DFT results

| compound | space group | functional | elastic shear modulus [GPa] | elastic modulus [GPa] |
|---|---|---|---|---|
| AlOs | Pm3̄m, No. 221 | GGA-PBEsol | 129 | 332 |
| FeMn₂O₅ | P2₁/m, No. 11 | r2SCAN+U | 71 | 186 |
| CaAu4Cd2 | I4/mmm | r²SCAN | 24 | 68 |
| inverse perovskite InTm₃N | - | r2SCAN+rVV10 | 80 | 192 |
| ZnFe₃C | R3̄m, No. 166 | r²SCAN | 93 | 234 |
| IrTiO₄ | Cmmm, No. 65 | r²SCAN | 105 | 279 |
| In₃PtCa₃Ge₂ | P6̄2m, No. 189 | r²SCAN | 45 | 110 |
| Cs₃P₇ | P4₁, No. 76 | r²SCAN | 5 | 14 |
| Ga₂Ge₂Se₅ | Pna2₁, No. 33 | r²SCAN | 16 | 40 |
| AlCuGeTe₄ | I4̄, No. 82 | r²SCAN | 23 | 56 |
| Zr₄InSe₈ | R3̄m, No. 166 | r2SCAN+rVV10 | 23 | 52 |
| HP-SnPtLa | - | r2SCAN+rVV10 | 50 | 129 |
| CuMg2GaS4 | Pmn21 | r²SCAN | 26 | 69 |
| C₄H₇AsO₂S₂ | P2₁2₁2₁, No. 19 | r2SCAN+rVV10 | 7 | 18 |
| SnTi₃O | Pm3̄m, No. 221 | r²SCAN | 76 | 191 |
| AlZn₂AgSe₄ | I4̄2m, No. 121 | r2SCAN+rVV10 | 23 | 63 |